First-principles data

MoVS4 in P-6m2 (+2% biaxial strain in the (0001) plane) was studied in rev-vdW-DF2, where its ε_⊥ (normal to the (0001) plane) equals -0.762 %.
Within DFT-r2SCAN, tetragonal GeSc2Se2Te2 in I-4m2 (-3.6% equibiaxial strain in (001)) is found to have an ε_⊥ (normal to the (001) plane) of 1.087 %.
Sb in Pm-3m was studied in DFT-PBEsol, where its bulk modulus B_0 equals 65 GPa. Measurements on Sb (R-3m) find a bulk modulus of 38.3 GPa (measurement temperature between 1 and 300 K).
Within DFT-PBE, monoclinic Al2O8SbTa in P2 is found to have an E_f of -2.4 eV atom⁻¹.
Within PBE+D3(BJ), orthorhombic AuInSe in Cmme (remark: doubtful: it relaxed to a cell whose proportions differ from the given one's by over 8%) is found to have a density of electronic states g(E) within roughly 0.2 eV on either side of the Fermi level of 0.227 states/eV per atom.
Within PET-OMAD-S (machine-learned potential), orthorhombic CdHg3STe3 in Pmm2 (uniaxially strained by +2.25% along [100]) (remark: without LO-TO splitting) is found to have a highest-frequency Γ mode without LO–TO splitting of 233 1/cm.
rhombohedral Pb3Si3Sn2 in R3m (+1% equibiaxial strain in (0001)) was studied in DFT-PBEsol, where its mean atomic volume equals 33 Å^3/atom.
Within DFT-PBE, orthorhombic C4CoSc3 in Immm (+1% equibiaxial strain in (001)) is found to have a longest Co–X distance (X = first-shell neighbor) of 2.073 angstrom and an ε_⊥ (normal to the (001) plane) of -0.532 %.
Within DFT-PBE, RbC8 in P6/mmm (-3% biaxial strain in the (0001) plane) is found to have an a of 4.823 angstrom and a mean nearest-neighbour (NN) spacing of 1.621 angstrom.
Within PBE+D3(BJ), trigonal MoSeTe in P-3m1 (under biaxial strain of +3% in the (0001) plane, other dimensions fixed) is found to have a mean nearest-neighbour (NN) spacing of 2.620 angstrom, a shortest Te–X distance (X in the first shell) of 2.726 angstrom and a longest Te–X distance (X = first-shell neighbor) of 2.726 angstrom.
Within DFT-PBEsol, tetragonal Co2NiSi6 in I4/mmm is found to have a mean atomic volume of 13 Å^3/atom.
Zn2SnSiO6 in R3 (+2.4% biaxial strain in the (0001) plane) was studied in DFT-PBEsol, where its a equals 5.200 angstrom, its c-axis lattice parameter equals 13.47 angstrom, its theoretical density equals 5.902 g/cm3, its mean nearest-neighbour (NN) spacing equals 1.894 angstrom, its shortest Zn–X distance (X in the first shell) equals 1.987 angstrom and its longest Zn–X distance (X = first-shell neighbor) equals 2.255 angstrom.
Within DFT-PBE, hexagonal close-packed columbium is found to have a density of electronic states g(E) within roughly 0.2 eV on either side of the Fermi level of 1.411 states/eV per atom, an average Fermi velocity of 4.695 10⁵ m/s and a relative energy E_rel (reference: P6/mmm structure) of 94.25 meV atom⁻¹.
Na2Mg5Sn3 in I4/mmm (+2.25% biaxial strain in the (001) plane) was studied in WC, where its density of electronic states g(E) within roughly 0.2 eV on either side of the Fermi level equals 0.307 states/eV per atom.
Within DFT (LDA), orthorhombic NbSi4Ti3 in Pmmm is found to have a mean atomic volume of 14 Å^3/atom.
monoclinic PPdTe in Cm was studied in MACE-MPA-0 (machine-learned potential) (remark: doubtful: it relaxed to a cell whose proportions differ from the given one's by over 8%), where its polycrystalline shear modulus in the Voigt-Reuss-Hill approximation equals 23.58 GPa, its Hill-averaged Young's modulus equals 63.93 GPa, its Hill-averaged Poisson ratio equals 0.356, its isotropic aggregate V_P equals 3.787 km/s, its transverse wave speed c_T in a polycrystalline solid equals 1.792 km/s and its Debye temperature derived from elastic moduli equals 221.2 K.
Within DFT (LDA), hexagonal FIn2Sb in P-6m2 is found to have a density of electronic states g(E) within roughly 0.2 eV on either side of the Fermi level of 0.411 states/eV per atom.
monoclinic HgS2Se2Zn3 in Cm was studied in MACE-MPA-0 (machine-learned potential), where its bulk modulus B_0 equals 56 GPa.
Within DFT-r2SCAN, a sheet of S2Se2SiSn (isotropic in-plane strain of +3%) is found to have a theoretical band gap E_g of 0.6 eV.
Within DFT-PBEsol, Ga2ScInN4 in R3m is found to have a mean atomic volume of 11 Å^3/atom.
Within DFT (LDA), rhombohedral MgS4SeZn4 in R3m is found to have an a of 3.825 angstrom, a c-axis lattice parameter of 47.09 angstrom, a theoretical density of 4.118 g/cm3, a mean nearest-neighbour (NN) spacing of 2.320 angstrom, a shortest Zn–X distance (X in the first shell) of 2.295 angstrom and a longest Zn–X distance (X = first-shell neighbor) of 2.411 angstrom.
Within DFT-HSE06, cubic scandium(III) nitride in F-43m (keeping the InN lattice) is found to have a theoretical lowest direct band-gap energy E_dir of 3.614 eV. Experiment gives unstrained ScN (rock-salt, Fm-3m) a smallest direct gap of 2.1 eV.
Within PW91, θ-tantalum(III) nitride in P-6m2 is found to have a D(E_F) of 0.030 states/eV per atom.
trigonal SeTe2Zn3 in P3m1 was studied in mBJ, where its directional harmonic mean hole mass ⟨1/m_h*⟩⁻¹ equals 0.328 m0.
orthorhombic Cr2I2OS in Pmm2 (P = 3 GPa) was studied in B3LYP, where its magnetic moment equals 1.0 μB/atom.
orthorhombic Hf2N5Ti2Zr in Imm2 (+3% equibiaxial strain in (001)) was studied in DFT-PBEsol, where its mean atomic volume equals 11 Å^3/atom.
Within DFT-PBE, orthorhombic GeO4Pb in Cmmm is found to have an E_f of -1.1 eV atom⁻¹.
GeSn3Si2N8 in C2 was studied in DFT-PBEsol, where its effective mass of electrons equals 0.21 m0.
Within rSCAN, monoclinic AlAs6GaIn4 in Cm (P = 2 GPa) is found to have a theoretical lowest direct band-gap energy E_dir of 0.595 eV.
Within PET-MAD-S 1.6+D3(BJ) (machine-learned potential), Rb2CdF2Cl2 in P4/mmm is found to have a mean atomic volume of 27 Å^3/atom.
Within GFN1-xTB (tight binding), trigonal Si5Sn7 in P3m1 (P = 1 GPa) is found to have a mean atomic volume of 27 Å^3/atom.
rhombohedral C2N3Ti5 in R-3m (keeping the Zr5C2N3 lattice) was studied in SCAN, where its density of electronic states g(E) within roughly 0.2 eV on either side of the Fermi level equals 0.447 states/eV per atom.